First-principles data

[HSE06] Cs2CaMgF6 in Fm-3m: theoretical minimum vertical gap between the valence and conduction bands = 9.63 eV
[HSE06] Ba2PbTiO6 in P4/mmm: theoretical minimum vertical gap between the valence and conduction bands = 1.66 eV, ρ_calc = 7.38 g/cc
[HSE06] K3As in P63/mmc: theoretical minimum vertical gap between the valence and conduction bands = 0.74 eV
[r2SCAN+U] johannsenite (CaMnSi2O6): theoretical minimum vertical gap between the valence and conduction bands = 3.89 eV
[HSE06] KCaBiI6 in C2: theoretical minimum vertical gap between the valence and conduction bands = 3.77 eV
[HSE06] IrTeBr in C2/m: theoretical minimum vertical gap between the valence and conduction bands = 1.81 eV
[HSE06] HgZnO2 in I-4m2: theoretical minimum vertical gap between the valence and conduction bands = 3.04 eV
[HSE06] Th2SbON in Cmme: theoretical minimum vertical gap between the valence and conduction bands = 0.99 eV, ρ_calc = 9.74 g/cc [experiment: Th2SbON ((Na0.25Bi0.75)2O2Cl type, I4/mmm): density = 9.76 g/cm³ (oxygen saturated, X-ray density)]